Computed values

the gas-phase abstraction Ru(MeCp)2 + NH2 → Ru(cyclo[C(CH2)CHCHCHCH])(MeCp) + NH3
functional: ωB97M-V//ωB97X-D3(BJ)
remark: this method missed its lab check on transition metals' reaction enthalpies
ΔH_rxn at 298 K: -56.9 kJ/mol
Gibbs free energy of reaction at 100 °C and 1 bar: -59.2 kJ/mol
Gibbs free energy of reaction at 200 °C and 1 bar: -59.9 kJ/mol
Gibbs free energy of reaction at 300 °C and 1 bar: -60.6 kJ/mol
Gibbs free energy of reaction at 400 °C and 1 bar: -61.4 kJ/mol

cyclo[CCHCHCHCHCH] adsorbed on Ru/Si-terminated CsCl-type RuSi(110) precovered with 14.4 Si per nm², lateral cell area: 0.97 nm²
functional: optB88-vdW//rev-vdW-DF2
remark: the same calculation in rev-vdW-DF2 missed its lab check on clean surfaces; the surface itself rearranges
ΔEf [CH₄(g)/H₂(g) reference]: 5.85 eV
weakening of adsorption relative to the clean surface (positive if weaker): -0.32 eV

the reaction Ru(dmbd)(CO)3* → Ru(dmbd)(CO)2* + CO* on Ru(0001) precovered with 7.5 CO per nm², 1.59 nm² cell, dmbd: 2,3-dimethylbutadiene
functional: RPBE//rev-vdW-DF2
energy of the activated complex relative to the reactant in the gas phase: 0.80 eV
transition-state destabilization relative to the clean surface, both energies referenced to the gas (positive = less stable): 1.75 eV

amorphous In-Ga-Zn oxide (In:Ga:Zn = 3:2:1), Zn atom (bonded to 3 O; to 4 O without the defect; 2.86 Å from the defect) at an O vacancy (charge +2; the missing O was bonded to 1 In, 2 Ga and 1 Zn; nearest metals In at 2.3 Å, Ga at 2.3 Å, Ga at 2.4 Å, Zn at 2.9 Å and Ga at 3.0 Å)
functional: LAK on r2SCAN geometries
remark: such values missed their lab check; a learned potential made the glass
⁶⁷Zn quadrupole coupling constant (C_Q): 45.1 MHz